First-principles data

Calculations on AlIr<sub>2</sub>YZr (I-4m2, tetragonal) (+2.4% uniaxial strain along [001], other dimensions held) with HSEsol+SOC yield a DOS within ~0.2 eV of E<sub>F</sub> of 0.471 states/eV per atom, a strain energy of 8.604 meV atom⁻¹ and a longitudinal stress in uniaxial tension (+) or compression (−) of 5.916 GPa.

With DFT-r2SCAN, we obtain for GaO<sub>2</sub>ScSe (P4mm, tetragonal) an a-axis lattice constant of 3.643 angstrom, a c of 5.671 angstrom, a density of 4.978 g cm⁻³, a mean NN distance of 2.075 angstrom and an avg. distance from Sc to its 4 NNs of 2.130 angstrom.

Calculations on GaSbSr (P3m1, trigonal) with DFT-PBEsol yield a calculated min. direct gap of 0.632 eV.

With DFT-r2SCAN, we obtain for Cu2HgGeSe2Te2 (Fmm2) (-1.6% biaxial strain in the (010) plane) (remark: without LO-TO splitting) an ω<sub>max</sub>(Γ) of 250 1/cm.